Calculated properties

Mg5Sc4 in I4/mmm was studied in hybrid DFT (HSE06), where its bulk modulus equals 47 GPa.